DFT results

| Crystal | Symmetry | Case | Theory | Remark | Result |
|---|---|---|---|---|---|
| monoclinic hafnium oxide | P2₁/c, monoclinic | zirconium–oxygen complex (Zr_Hf–Oᵢ), charge +2, atom: Zr with 7 O at 2.05 to 2.41 Å, part of the defect | PBEsol ΔSCF on r2SCAN geometries | such values missed their lab check, which had only other elements | Zr 3d core-level binding energy shift relative to substitutional Zr on the Hf site in charge state 0 0.58 eV |
| HfZrO4 | Pc | vacancy of O next to interstitial H, polar orthorhombic phase, Hf and Zr in alternate (001) planes, charge -3, on the O site with 2 Zr at 2.04 to 2.16 Å and 1 Hf at 2.13 Å, atom: Zr with 1 H at 2.13 Å and 6 O at 2.14 to 2.85 Å, 2.0 Å from the defect | PBEsol ΔSCF on r2SCAN geometries | such values missed their lab check, which had only other elements; less sure, as charge may have moved towards the hole | change in zirconium 3d binding energy from its perfect-crystal value -2.71 eV |
| orthorhombic Hf0.5Zr0.5O2 between TiN(111) electrodes | - | Zr atom (bonded to 4 O at 2.18 to 2.74 Å, 1 N at 2.19 Å and 1 Al at 3.12 Å; bonded to the added Al; 2.5 Å into the orthorhombic Hf0.5Zr0.5O2 from the electrode's outer plane that the polarization points towards) at Al on Ti's site (in the electrode's outer plane that the polarization points towards) in a stack | PBEsol ΔSCF on r2SCAN geometries | atoms' shifts narrowly missed their lab check; one small model of the interface; includes a wider rearrangement of the stack; atoms move off their sites; the stack's own moments are left out; without the defect, a final state screened by an electron from the metal, up to 1 eV under the poorly screened one; a final state screened by an electron from the metal, up to 1 eV under the poorly screened one | Zr 3d binding energy shift with respect to the same atom without the defect -0.23 eV; Zr 3d core-level shift in the initial-state approximation, with respect to the same atom in the absence of the defect -0.28 eV; Zr 3d ΔBE, final-state part (with defect minus without, same atom) 0.05 eV |
| monoclinic zirconia | P2₁/c, monoclinic | arsenic substituting for zirconium (As_Zr), charge +1, atom: Zr with 7 O at 2.04 to 2.32 Å, 3.9 Å from the defect | PBEsol ΔSCF on r2SCAN geometries | such values missed their lab check, which had only other elements | change in zirconium 3d binding energy from its perfect-crystal value 0.41 eV |
| o-Hf₀.₅Zr₀.₅O₂(100)/a-SiO₂ heterostructure | - | Zr atom (bonded to 1 H at 1.99 Å and 7 O at 2.07 to 2.44 Å; bonded to the added H; 3.6 Å into the orthorhombic Hf0.5Zr0.5O2 from the interface) at interstitial H (charge -1; 3.4 Å into the orthorhombic Hf0.5Zr0.5O2 from the interface) in a stack | r2SCAN ΔSCF on HSE06 geometries | atoms' shifts narrowly missed their lab check; one small model of the interface; the alloy is an ordered stand-in | Zr 3d binding energy shift with respect to the same atom without the defect -0.58 eV |
| amorphous ZrO₂/amorphous Al₂O₃ heterostructure | - | Zr atom (bonded to 7 O at 2.01 to 2.72 Å; 3.9 Å from the defect's centre; 1.6 Å into the amorphous ZrO2 from the interface) at interstitial H (charge +1; 1.6 Å into the amorphous Al2O3 from the interface) in a stack | r2SCAN ΔSCF on HSE06 geometries | atoms' shifts narrowly missed their lab check; one small model of the interface | core-level shift (CLS) of Zr 3d from its mean binding energy inside the pristine (defect-free) amorphous ZrO₂ 0.45 eV |
| cubic indium oxide | - | zirconium–oxygen complex (Zr_In–Oᵢ), charge +1, on the In site with 6 O at 2.13 to 2.23 Å, atom: Zr with 7 O at 2.09 to 2.21 Å, part of the defect | r2SCAN ΔSCF | such values missed their lab check, which had only other elements | Zr 3d core-level binding energy shift relative to substitutional Zr on the In site in charge state +1 -0.14 eV; initial-state Zr 3d binding-energy shift with respect to the Zr_In defect with charge +1 -0.15 eV; final-state screening term in ΔE_B(Zr 3d) relative to Zr_In(q = +1) 0.01 eV |
| amorphous SiO₂ with a monoclinic ZrO₂(001) overlayer | - | Zr atom (bonded to 7 O at 1.95 to 2.68 Å; 0.6 Å into the monoclinic ZrO2 from the interface) in a stack | HSE06 ΔSCF | atoms' shifts narrowly missed their lab check; one small model of the interface | ΔBE of Zr 3d (reference: mean line inside monoclinic ZrO₂) 0.18 eV |
| amorphous ZrO2 between Pt(111) electrodes | - | Zr atom (bonded to 6 O at 2.00 to 2.27 Å; 3.9 Å into the amorphous ZrO2 from the electrode's outer plane) in a stack | r2SCAN ΔSCF | atoms' shifts narrowly missed their lab check; one small model of the interface; the shift's zero is unsure by a few tenths of an eV | Zr 3d core-electron binding energy shift (ΔCEBE), zeroed at the mean for amorphous ZrO₂ lying 3 to 5.5 Å from the metal 0.08 eV |
| monoclinic ZrO2(010) between TiN(001) electrodes with 5.5 more O per nm² | - | Zr atom (bonded to 6 O at 2.00 to 2.46 Å and 1 Cl at 2.47 Å; bonded to the added Cl; 3.4 Å into the monoclinic ZrO2(010) from the electrode's outer plane) at Cl on O's site (2.1 Å into the monoclinic ZrO2(010) from the electrode's outer plane) in a stack | LAK ΔSCF on r2SCAN geometries | atoms' shifts narrowly missed their lab check; one small model of the interface; without the defect, a final state screened by an electron from the metal, up to 1 eV under the poorly screened one; a final state screened by an electron from the metal, up to 1 eV under the poorly screened one | Zr 3d binding energy shift with respect to the same atom without the defect -0.07 eV |